Computed values

1. LaMn$_4$O$_{12}$Sr$_3$ (space group No. 111): r²SCAN+U site moments (Mn) 2.87 μB
2. NbO$_5$Sb (space group No. 15): r2SCAN meta-GGA hole mass (normal to the bc plane) 1.5 m_e, hole mass (along b) 1.6 m_e, hole mass (along c) 3.8 m_e
3. P$_2$SbTe$_3$Y$_6$ (space group No. 12): r²SCAN+rVV10 nearest neighbours (Y–P) 2.77 Å, nearest neighbours (Y–Sb) 2.98 Å, nearest neighbours (Y–Te) 3.04 Å
4. C16H8Cl3Cu2N4S4Se4 (space group P-1): r²SCAN+rVV10 bulk modulus 18 GPa
5. Ni2Mn3Sb(PO4)6 (space group P1): r²SCAN+U volume 12.1 Å³/atom
6. SrGaSbO5 (space group C2/c): r2SCAN meta-GGA mean electron mass 0.35 m_e
7. AlAu$_2$Mg$_3$ (space group No. 72): r2SCAN meta-GGA energy of formation -0.44 eV/atom
8. HfNTa (space group No. 156): r2SCAN meta-GGA unscreened plasma energy of free electrons 3.59 eV, least unscreened plasma energy over polarisations 3.29 eV, lowest plasmon 20.17 eV, sunlight absorbed by an opaque piece 46 %, daylight through a 10 nm film 25 %, width of hyperbolic range 0.00 eV